an interfacial N dangling bond backed by three Ga, with F added, in Al2SiO5/GaN(0001) (depth 1.2 Å in the GaN, N-polar (000-1) face against Al2SiO5, interface 2) was studied in TASK (remark: one site in one model; one charge is only metastable; a lower structure may be missing; the passivant doesn't stay bonded at the defect; the defect moves or rebonds away from this site; its depth differs with its charge; the same calculation in HSE06 missed its lab check), where its transition level above valence band of GaN (0/-1) equals -0.23 eV.